Calculated properties

We ran RPBE on rescaled r²SCAN geometries on He trapped at a vacancy in Pd [Fm-3m] (vacancies in equilibrium, under 1 bar of He, if no compound forms) (remark: not checked against measurements; run without spin, though r2SCAN would give the crystal moments) and found that its log10 of the solubility in He atoms per host atom (100 °C) is -35.9, its log10 of the solubility in He atoms per host atom (400 °C) is -22.5 and its log10 of the solubility in He atoms per host atom (800 °C) is -16.2.